DFT results

crystal; symmetry; functional; volume [Å³/atom]
trigonal Al4GaP7N12; P3m1, #156; DFT (PBEsol); 10.8